Within r²SCAN, a Fe_{La} center in hexagonal La2O3 is found to have a d_min(Fe–O), q = 0 of 1.90 angstrom, a Fe displacement from the ideal lattice site, charge state 0 of 0.77 angstrom, a d_min(Fe–O), q = -1 of 1.93 angstrom, a Fe displacement from the ideal lattice site, charge state -1 of 0.42 angstrom, a d_min(Fe–O), q = -2 of 1.87 angstrom and a Fe displacement from the ideal lattice site, charge state -2 of 1.06 angstrom.
A Fe_{i} center in trigonal LiNbO3 was studied in r²SCAN, where its d_min(Fe–O), q = +6 equals 1.84 angstrom and its d_min(Fe–O), q = -2 equals 2.03 angstrom.
A Fe_{i} center in wurtzite BeO was studied in r²SCAN, where its d_min(Fe–O), q = +4 equals 1.79 angstrom, its d_min(Fe–O), q = +1 equals 1.90 angstrom, its d_min(Fe–Be), q = 0 equals 1.92 angstrom, its d_min(Fe–Be), q = -2 equals 1.79 angstrom and its d_min(Fe–O), q = -4 equals 1.87 angstrom.